amorphous SiO$_2$ surface with 4.1 OH groups per square nanometer, reaction (O)2AlCl* + H2O → (O)2Al(OH)* + HCl (co-reactant's ligand exchange; following O-H* + AlCl3 → O-AlCl2* + HCl and then O-H* + O-AlCl2* → (O)2AlCl* + HCl; the grafted Al is bonded to two O and one OH of the surface), A$_{cell}$ = 1.45 nm² by rev-vdW-DF2//r²SCAN+rVV10 (remark: r2SCAN+rVV10 missed its lab check on barriers; a lower path may exist; no saddle was found; one patch of a glass that a learned potential made) → E$_a$ (from the adsorbed state) 1.74 eV, effective activation barrier E$_{eff}$ (maximum height of any state above any preceding state, desorption included) 1.74 eV
hydroxylated α-Al$_2$O$_3$ substrate, (0001) face, bridging OH site density 15.3 nm⁻², reaction O-H* + (O)2AlMe* → (O)3Al* + CH4 (later ligand exchange; following O-H* + AlMe3 → O-AlMe2* + CH4 and then O-H* + O-AlMe2* → (O)2AlMe* + CH4; the grafted Al is bonded to two O and one OH of the surface), in-plane supercell area 1.37 nm² by HSE06-D3(BJ)//r²SCAN+rVV10 (remark: r2SCAN+rVV10 missed its lab check on barriers) → activation energy barrier (E$_a$) 1.08 eV, reverse activation barrier measured from the adsorbed final state 1.14 eV
Ge(111) surface with each topmost Ge atom bonded to one H atom, etch step (*Ge)GeH2Cl → *GeCl + GeH2(g) (GeH2 leaving), A$_{cell}$ = 1.25 nm² by RPBE//r²SCAN+rVV10 (remark: r2SCAN+rVV10 missed its lab check on barriers; the products lie above the transition state; the saddle covers only part of the step) → activation energy barrier 1.60 eV, ΔE$_{overall}$ (maximum of later-state minus earlier-state energy, incl. desorption) 1.64 eV
hydroxylated m-HfO$_2$(-111) (2.3 terminal OH nm⁻², 2.3 bridging OH nm⁻²), reaction O-H* + GaMe3 → O-GaMe2* + CH4 (first ligand exchange), A$_{cell}$ = 1.31 nm² by rev-vdW-DF2//r²SCAN+rVV10 (remark: r2SCAN+rVV10 missed its lab check on barriers; other bonds change too) → E$_a$ (from the adsorbed state) 0.64 eV, E(TS) − E(separated reactants) -0.39 eV, E(TS) − E(adsorbed products) 0.92 eV, effective activation barrier E$_{eff}$ (maximum height of any state above any preceding state, desorption included) 0.64 eV
Si(100)-(2×1) passivated with one H per dimer atom (two per dimer), etch step Cl(g) → Cl (on its neighbour Si), with the surface's Si-Si parted (the first reaction of Cl• near the Si-Si back bond of (*Si)2(*SiH)SiCl), 1.18 nm² slab cell by HSE06-D3(BJ)//r²SCAN+rVV10 (remark: this method missed its lab check on barriers; a barrierless path may exist; another bond may react more easily; its electronic state is in doubt; semilocal DFT tends to lower or remove radicals' barriers; the etchant has already bound at the start; the path was followed in a higher electronic state; the saddle may be that of another motion) → E$_{TS}$ − E$_{IS}$ 0.48 eV
β-Si$_3$N$_4$ (0001) surface with NH$_2$ and NH densities of 6.0 and 6.0 nm⁻², respectively, reaction N-WCl4* + N2H4 → N-WCl3(NHNH2)* + HCl (co-reactant's ligand exchange; following N-H* + WCl5 → N-WCl4* + HCl; the grafted W is bonded to one N of the surface; one surface proton has also moved), in-plane supercell area 1.50 nm² by r²SCAN+rVV10 (remark: this method missed its lab check on barriers; a lower path may exist) → activation barrier from the adsorbed state 1.23 eV, apparent barrier referenced to separated reactants 0.12 eV, reverse activation barrier with an intermediate as starting state 0.93 eV, ΔE‡_overall, largest rise from any state to a subsequent one, desorption step included 1.67 eV
non-crystalline GeSe, reaction Ge-Se + HF → Ge-F + H-Se of one molecule with one Ge-Se bond, at the bond with the lowest-energy activated complex found by PBE0-D3(BJ) on r²SCAN+rVV10 geometries (remark: barely checked against measurements; a learned potential made the glass; probably about 0.2 eV too low, to judge by coupled cluster on molecules; the attacked bond doesn't fully break) → E$_{act}$ with respect to the molecule's most favorable state next to the bond 0.69 eV
(2×1)-reconstructed Si$_{0.5}$Ge$_{0.5}$(100) surface with each dimer atom terminated by one chlorine atom, etch step Cl2(g) → Cl (held as an anion, near the surface but with no covalent bond to it) + Cl (on the site's neighbour Ge and the site's own Si), with the surface's Ge-Si (the named bond) parted (the first reaction of Cl2 near the Si-Ge dimer bond of (*Ge)2(*GeCl)SiCl), near the site: one Ge that starts bonded to Cl at 2.16, Si at 2.40, Si at 2.41 and Si at 2.46 Å, 1.22 nm² cell by RPBE//r²SCAN+rVV10 (remark: r2SCAN+rVV10 missed its lab check on barriers; another bond may react more easily; one random arrangement of the alloy) → energy barrier from the adsorbed reactants to the transition state 1.05 eV, ΔE‡ measured from the separated reactants 1.15 eV, reverse barrier height 0.40 eV, overall reaction barrier, taken as the greatest climb from any state to one after it 1.15 eV
fluorinated β-Ga$_2$O$_3$(010) with 11.6 F/nm², ligand transfer F* + HBr → Br* + HF, which hands Br to a top Ga atom (originally bonded to 3 F and 2 O), 1.37 nm² slab cell by HSE06-D3(BJ)//r²SCAN+rVV10 (remark: r2SCAN+rVV10 missed its lab check on barriers; the barrier may be largely the molecule's release from another site; the surface is metastable, as it has a lower form) → E$_{TS}$ − E$_{intermediate}$ 0.09 eV
a-Si:H supercell of composition H$_{12}$Si$_{108}$ (hydrogen atomic fraction 10%), reaction Si-Si + CH3OH → Si-OCH3 + H-Si of one molecule with one Si-Si bond, typical single bond, r = 2.29 Å, attacked Si (2 H, 2 Si), leaving Si (4 Si, at 101°, 103° and 132° to the bond) by PBE0-D3(BJ) on r²SCAN+rVV10 geometries (remark: barely checked against measurements; a learned potential made the glass; other bonds change too; probably about 0.2 eV too low, to judge by coupled cluster on molecules; the highest of 2 saddles; the attacked bond doesn't fully break; a higher saddle may lie on the way) → E$_{act}$ with respect to the molecule's most favorable state next to the bond 1.86 eV
clean m-WO$_3$(001), etch step SF4(g) → F (on 1 W) + SF3 (on 1 O) (SF4 breaking its S-F bond), 1.08 nm² slab cell by RPBE//r²SCAN+rVV10 (remark: not checked against measurements; a higher saddle may lie on the way) → intrinsic activation energy (relative to the adsorbed reactant) 1.36 eV, energy of the TS referenced to the separated reactants 1.52 eV, activation energy of the reverse reaction 0.74 eV, overall activation barrier (maximum energy increase from any state to a subsequent one) 1.52 eV
AlN(10-10) facet whose top Al atoms each carry one NH$_2$ and whose top N atoms each carry one H, etch step *Al + *NH2 + HF(g) + NH3(g) → *Al-F + NH3(g) + NH3(g) (HF turning NH2 into NH3, with NH3 as the proton's relay), A$_{cell}$ = 0.93 nm² by RPBE//r²SCAN+rVV10 (remark: not checked against measurements; a barrierless path may exist; a higher saddle may lie on the way; the saddle covers only a later part of the step) → reaction barrier relative to the initial structure of the pathway 0.56 eV, ΔE‡ measured from the separated reactants -0.09 eV
otherwise adsorbate-free GaAs(110) surface, reaction Cl* + H* → HCl(g) (recombinative desorption) at two bonded surface atoms (Ga-Cl and As-H), in-plane supercell area 1.35 nm² by HSE06-D3(BJ)//r²SCAN+rVV10 (remark: r2SCAN+rVV10 missed its lab check on barriers) → activation energy barrier (E$_a$) 1.42 eV, reverse activation barrier measured from the adsorbed final state 0.43 eV
clean AlAs (110), reaction Mg (adatom) + Al (top layer) → Mg (top layer) + Al (adatom) (an adatom's exchange into the top layer), in-plane supercell area 1.36 nm² by rev-vdW-DF2//r²SCAN+rVV10 (remark: not checked against measurements) → activation energy barrier (E$_a$) 1.38 eV
amorphous GeS2, reaction Ge-S + HBr → Ge-Br + H-S of one molecule with one Ge-S bond, at the bond with the lowest transition state found by PBE0-D3(BJ) on r²SCAN+rVV10 geometries (remark: barely checked against measurements; a learned potential made the glass; probably about 0.2 eV too low, to judge by coupled cluster on molecules; the molecule may have easier ways to react) → E$_{act}$ with respect to the molecule's most favorable state next to the bond 0.01 eV
fluorinated m-ZrO$_2$(-111) with 18.0 F/nm², ligand transfer F* + CCl4 → Cl* + CFCl3, which hands Cl to a top Zr atom (originally bonded to 5 F and 3 O), 1.33 nm² slab cell by r²SCAN+rVV10 (remark: this method missed its lab check on barriers; the saddle may be that of another motion; the starting site has a lower form; the surface is metastable, as it has a lower form) → intrinsic activation energy (relative to the adsorbed reactant) 0.91 eV, energy of the TS referenced to the separated reactants 0.45 eV, E$_{TS}$ − E$_{intermediate}$ for the reverse step 0.36 eV
H-covered InN(0001) surface, reaction SiH2Cl2(g) + H* → SiH2Cl* + HCl(g) (exchange with a surface group; the molecule's Cl atom bonds to the surface group's H atom, and the rest of the molecule stays on the surface) at a surface In atom, H adatoms at 0.75 per surface atom, 1.30 nm² cell by HSE06-D3(BJ)//r²SCAN+rVV10 (remark: not checked against measurements; other bonds change too) → E$_a$ (relative to an intermediate) 1.37 eV, apparent barrier referenced to separated reactants -0.04 eV, reverse activation barrier with an intermediate as starting state 0.96 eV, ΔE‡_overall, largest rise from any state to a subsequent one, desorption step included 1.71 eV
hydroxylated (111) surface of bixbyite-type In$_2$O$_3$, bearing 3.4 bridging OH groups per square nanometre, reaction O-H* + GaCl3 → O-GaCl2* + HCl (first ligand exchange), in-plane supercell area 1.78 nm² by r²SCAN+rVV10 (remark: this method missed its lab check on barriers; other bonds change too; the saddle covers only part of the step) → activation barrier from the adsorbed state 1.49 eV, apparent barrier referenced to separated reactants -1.24 eV, reverse activation barrier with an intermediate as starting state 1.52 eV, ΔE‡_overall, largest rise from any state to a subsequent one, desorption step included 1.64 eV
hydroxylated wurtzite ZnO(10-10), with 3.0 terminal OH, 3.0 bridging OH and 3.0 H2O per nm², reaction O-H* + SiH2Cl2 → O-SiH2Cl* + HCl (first ligand exchange), 1.34 nm² cell by HSE06-D3(BJ)//r²SCAN+rVV10 (remark: r2SCAN+rVV10 missed its lab check on barriers; a higher saddle may lie on the way) → activation barrier from the adsorbed state 0.87 eV, apparent barrier referenced to separated reactants -0.25 eV, reverse activation barrier with an intermediate as starting state 1.09 eV, ΔE‡_overall, largest rise from any state to a subsequent one, desorption step included 0.89 eV